Simulation summary

| crystal | symmetry | case | functional | energy gap at the r²SCAN+U+V level [eV] | lab value |
|---|---|---|---|---|---|
| KMn2AsS | Cmcm, #63 | element: Mn | r2SCAN+U+V (U and V by linear response) | 2.35 | - |
| cobalt(III) oxide | R-3c, #167 | element: Co | r2SCAN+U+V (U and V by linear response) | 3.75 | Co2O3 (phase not stated): band gap = 1.8 eV (approximate value) |
| sodium manganese trifluoride | R3m, #160 | element: Mn | r2SCAN+U+V (U and V by linear response) | 3.60 | - |
| perovskite potassium cobalt fluoride | - | element: Co | r2SCAN+U+V (U and V by linear response) | 6.27 | - |
| NiMnCl4 | Fdd2, #43 | element: Ni | r2SCAN+U+V (U and V by linear response) | 3.64 | - |
| α-iron(III) fluoride | - | element: Fe | r2SCAN+U+V (U and V by linear response) | 5.50 | - |
| ZnMnCrO4 | C2/c | element: Mn | r2SCAN+U+V (U and V by linear response) | 2.19 | - |
| TiVF6 | P312, #149 | element: V | r2SCAN+U+V (U and V by linear response) | 3.62 | - |